Calculated properties

Compound; Space group; System; Method; Remark; Result
MoPdSi; Pnma; -; HSE03; -; V/N 14 Å³ per atom
CePd₂Al₃In₅; Cm, #8; under biaxial strain of +3% in the (100) plane, other dimensions fixed; r2SCAN; -; total magnetic moment per atom 0.1 μ_B/atom
Ir₃Co₄Rh; P4mm, #99; -; r2SCAN; -; "density of states within about 0.2 eV of the Fermi energy 1.049 states/eV per atom; spin polarisation in the vicinity of the Fermi level -35.46 %; largest atomic spin magnetic moment 2.034 Bohr magnetons"
InTe₂; P-3m1, #164; (10-10) in-plane biaxial strain of +1%; HSEsol; -; calculated band-gap energy 0.0 eV
CoTiCl6; R-3; -; PBEsol+DMFT; -; "maximum dynamically screened moment of a d shell in the paramagnetic state 2.962 Bohr magnetons; maximum instantaneous local moment of a d shell 2.974 Bohr magnetons"
Ru₂RhNiAl₄; P4mm, #99; -; HSE06; -; lowest optical-branch frequency at the BZ center (negative for an imaginary mode) 96.72 1/cm
ordered Mg₀.₅Hg₀.₅SnP₂; I-4, #82; -; PET-OMAD-S (machine-learned potential); -; lowest optical-branch frequency at the BZ center (negative for an imaginary mode) 53.99 1/cm
Ge3Sn4; R3c; -; r2SCAN; -; "density of states within about 0.4 eV of the Fermi energy 0.407 states/eV per atom; relative total energy (P-3m1 phase taken as zero) -2.11 meV atom⁻¹"
HgMnTe₂; P3m1, #156; -; PET-OMat-S (machine-learned potential); not the ground state; compression modulus 35 GPa
ordered InTe₀.₅S₀.₅; Ima2, #46; (001) in-plane biaxial strain of +1.2%; rev-vdW-DF2; doubtful: the gap is so narrow that the bands may be crossed or inverted; calculated band-gap energy 0.0 eV
C₄Cl₄S₃; P-1, #2; at p = 1 GPa; r²SCAN+D3(BJ); doubtful; effective mass of electrons 1.83 m_e
Mg2AgGaSeO3; Cm; -; LMBJ; -; orientationally averaged effective hole mass (harmonic average) 2.232 m_e